Calculated properties

monoclinic Sr4RhSn (C2/c, monoclinic); r²SCAN; resistivity times mean free path along worst axis 164 ×10⁻¹⁶ Ω m²
rhombohedral BaLa2Ru (R-3m, rhombohedral); r²SCAN; resistivity times mean free path along worst axis 46.3 ×10⁻¹⁶ Ω m²
BiCrS2 (P2/c); r²SCAN; resistivity times mean free path along worst axis 909 ×10⁻¹⁶ Ω m²
tetragonal Ca6MgAg (I4/mmm, tetragonal); r²SCAN; resistivity times mean free path along worst axis 45.0 ×10⁻¹⁶ Ω m²
Ca6Al2O (C2/m); r²SCAN; resistivity times mean free path along worst axis 303 ×10⁻¹⁶ Ω m²
tetragonal Ba2SrAg (P4mm, tetragonal); r²SCAN; resistivity times mean free path along worst axis 117 ×10⁻¹⁶ Ω m²; spin polarisation of current 3 %
BaSr2Ge (Cmcm); r²SCAN; resistivity times mean free path along worst axis 259 ×10⁻¹⁶ Ω m²; spin polarisation of current 5 %
orthorhombic Y3PdSi2 (Pnma, orthorhombic); r²SCAN; resistivity times mean free path along worst axis 96.0 ×10⁻¹⁶ Ω m²